Computed values

Ni growth on Ni(111) by thermal ALD with Ni(iPr-dad)2, CH$_{3}$CH$_{2}$I and H$_{2}$ pulses, in that order, doses: 10 Pa for 2 s then 100 Pa for 10 s then 100 Pa for 10 s, with 5 s purges, iPr-dad: 1,4-diisopropyl-1,4-diazabutadiene; a mean-field microkinetic model on optB88-vdW//rev-vdW-DF2 (worse than guessing on published processes) (remark: this model missed its lab check; the model has no sink for the precursor's carbon, so any that stays limits growth; self-limited growth); net Ni growth per cycle (300 °C): 1.1 atoms/nm²; net Ni growth per cycle (400 °C): 1.2 atoms/nm²
alpha-quartz SiO2 in P3221, B on Si's site next to interstitial Li, in its lowest form at each charge; DFT (r2SCAN) (remark: the supercell may bias an open shell's anisotropy; not checked against measurements); lowest principal value of the elastic dipole (positive if it expands the crystal) (charge +1, Fermi level at the valence band top): -4.0 eV; middle principal value of the elastic dipole (positive if it expands the crystal) (charge +1, Fermi level at the valence band top): -2.4 eV; highest principal value of the elastic dipole (positive if it expands the crystal) (charge +1, Fermi level at the valence band top): 6.0 eV
CuAu-type In$_{0.5}$Ga$_{0.5}$As, $\mathrm{Pd_{Ga}}$ defect, ordered alloy, lowest-energy configuration for each charge state; hybrid DFT (HSE06) (remark: the spin is unsure; not checked against measurements); relaxation volume (charge +1, Fermi level at the valence band top): -2.2 Å³; relaxation volume (charge +1, Fermi level at the conduction band bottom): 14.4 Å³; slope of the formation energy with tensile biaxial strain in the (001) plane (charge +1, Fermi level at the valence band top): -88 meV/%; slope of the formation energy with tensile strain under uniaxial stress along [100] of the tetragonal cell (charge +1, Fermi level at the valence band top, minimum over orientations): -108 meV/%; slope of the formation energy with tensile strain under uniaxial stress along [100] of the tetragonal cell (charge +1, Fermi level at the valence band top, maximum over orientations): 22 meV/%
zincite (ZnO), $\mathrm{N_{O}}$–$\mathrm{Na_{Zn}}$, -1 charge state, S = 1/2, near-C3v symmetry; PBEsol on HSE06 geometries; net spin on all the N atoms: 0.76 electrons; net spin on all the Na atoms: 0.03 electrons; net spin on all the O atoms: 0.14 electrons; net spin on all the Zn atoms: 0.08 electrons
amorphous InZnO_x (In/Zn = 1/3), O atom (bonded to 1 In and 2 Zn; to 1 In and 3 Zn without the defect; 3.62 Å from the defect) at an O vacancy (charge +2; the missing O was bonded to 4 Zn; nearest metals Zn at 1.5 Å, Zn at 1.9 Å, Zn at 2.8 Å, Zn at 2.9 Å and Zn at 3.0 Å); DFT (r2SCAN) (remark: not checked against measurements; a learned potential made the glass; includes a lasting rearrangement of the glass; without the cell's charged background, about 0.2 eV higher per unit of positive charge; with the core hole its sign may differ); initial-state O 1s binding-energy shift (relative to its element's mean in the defect-free film): -0.50 eV; initial-state O 1s binding-energy shift (relative to the same atom without the defect): 0.05 eV
an α-In2Se3-type monolayer of Ga2Se2Te (Se-Ga-Te-Ga-Se from the bottom), in a form that is polar, but stacked as AbBaC, on its own relaxed lattice; r2SCAN+rVV10 (remark: not checked against measurements; rough, as the gap is nearly or fully closed; the gap closes away from the polar form, so it's sensitive to the k-mesh; the polar form is unstable); energy relative to the polar form: -1.17 meV per 5-atom cell
MoOCl$_{2}$F$_{2}$ + HF → MoOClF$_{3}$ + HCl TS (protolysis, gas phase), along the singlet reaction coordinate; ωB97X-D3(BJ); H-Cl distance (forming bond): 1.58 Å; H-Cl Mayer bond order (forming bond): 0.46
amorphous 3:1:1 indium-gallium-zinc oxide, Zn atom (neighbours O at 1.89, 1.94, 1.96 and 2.06 Å; nearest metal In at 2.97 Å; 2.29 Å from the defect) at interstitial H (charge +1; as a hydroxyl; nearest metals Zn at 2.3 Å, Zn at 2.5 Å, In at 2.6 Å, In at 2.8 Å and In at 2.8 Å); DFT (r2SCAN) (remark: not checked against measurements; a learned potential made the glass; includes a lasting rearrangement of the glass; without the cell's charged background, about 0.2 eV higher per unit of positive charge; with the core hole its sign may differ); initial-state Zn 1s binding-energy shift (relative to its element's mean in the defect-free film): 0.24 eV; initial-state Zn 1s binding-energy shift (relative to the same atom without the defect): -0.58 eV
defect complex of an oxygen vacancy and an added hydrogen atom near the a-Hf$_{0.5}$Zr$_{0.5}$O$_{2}$/a-SiO$_{2}$ heterointerface, at a depth of 1.2 Å in amorphous Hf$_{0.5}$Zr$_{0.5}$O$_{2}$ from interface 1; hybrid DFT (HSE06) (remark: one site in one model; not checked against measurements); binding energy (positive if bound) relative to a free H atom (charge +1 before and after): 3.62 eV; binding energy (positive if bound) relative to a free H atom (Fermi level at the CBM of amorphous Hf0.5Zr0.5O2): 2.07 eV
β-Si3N4(0001) with 6.0 OH and 6.0 NH per nm², after adsorbing 4.0 HF per nm², 1.50 nm² cell; r2SCAN+rVV10 (remark: a rebuilt layer, which a real surface needn't reach; the starting surface has a lower form); highest occupied level of the slab's upper half (relative to vacuum): -5.99 eV; lowest unoccupied level of the slab's upper half (relative to vacuum): -1.07 eV
freestanding monolayer h-BN, one impact of a neutral 50 eV Ar atom, incident at 75° from the normal, on a line that passes 1.94 Å from N at the top and 1.56 Å from B at the top, slab at 0 K, depths below the host's highest atom, negative above it; r2SCAN molecular dynamics (remark: one trajectory, not a mean); depth of the projectile (at 25.9 fs): -2.49 Å; depth of the projectile (at 30.1 fs): -2.34 Å; depth of the projectile (at 51.5 fs): -1.91 Å; depth of the projectile (at 69.1 fs): -2.13 Å; depth of the projectile (at 95.5 fs): -3.00 Å; depth of the projectile (at 117.4 fs): -3.81 Å
amorphous InGaO_x (In/Ga = 2/1), O atom (bonded to 3 In and 1 Ga; 3.63 Å from the defect) at interstitial H (charge -1; as H on metal; nearest metals In at 1.9 Å, In at 2.0 Å, In at 2.3 Å, Ga at 3.2 Å and In at 3.3 Å); DFT (r2SCAN) (remark: such values missed their lab check; a learned potential made the glass; usually not the lowest form at this charge); quadrupole coupling C_Q of ¹⁷O: 2.27 MHz; field-gradient asymmetry η: 0.82
amorphous GaZnO_x (Ga/Zn = 5/1), 18 O atoms (those within 4 Å of the defect) at an O vacancy holding two H (charge 0; as two H on metals; the missing O was bonded to 3 Ga; nearest metals Ga at 1.8 Å, Ga at 2.1 Å, Ga at 2.2 Å, Ga at 3.1 Å and Zn at 3.4 Å); DFT (r2SCAN) (remark: not checked against measurements; a learned potential made the glass); mean initial-state O 1s binding-energy shift (relative to the same atoms without the defect): 0.04 eV
bixbyite In$_{2}$O$_{3}$ in Ia$\bar{3}$, no. 206, $\mathrm{Ga_{In}}$–$\mathrm{N_{O}}$, charge 0, spin 1/2, on the In site with 6 O at a mean 2.19 Å, about C1 symmetry, nucleus: In with 5 O at 2.17 to 2.21 Å and 1 N at 2.25 Å, 2.25 Å from the atom with the most spin; hybrid DFT (HSE06) (remark: the isotropic part lacks core polarization); principal ¹¹⁵In hyperfine value (smallest in size): -143 MHz; principal ¹¹⁵In hyperfine value (middle in size): -148 MHz; principal ¹¹⁵In hyperfine value (largest in size): -153 MHz
GaN (0001) slab carrying 0.75 Cl per top Ga, ligand transfer Cl* + HCOOH → HCOO* + HCl, which hands HCOO to a top Ga atom (originally bonded to 3 N and 2 Cl), surface area of 1.05 nm² per cell; r2SCAN+rVV10 (remark: this method missed its lab check on barriers; a higher saddle may lie on the way; includes a rearrangement after desorption; the polar slab has an unscreened field); overall barrier (largest rise from any state to a later one, desorption included): 1.29 eV
ordered Hf$_{0.5}$Zr$_{0.5}$O$_{2}$ in Pc, no. 7, $\mathrm{Au_{Hf}}$ defect, polar orthorhombic phase, Hf and Zr in alternate (001) planes, charge -2, spin 1/2, about C1 symmetry, nucleus: O with 1 Hf at 2.01 Å, 1 Zr at 2.10 Å and 1 Au at 2.16 Å, 2.16 Å from the atom with the most spin; DD-PBE0 on HSE06 geometries; isotropic ¹⁷O hyperfine coupling a: -69.4 MHz; axial ¹⁷O hyperfine coupling b (A∥ = a + 2b): -18.7 MHz; quadrupole coupling eQVzz/h of ¹⁷O: -4.13 MHz; net spin on the atom (in its Voronoi cell): 0.115 electrons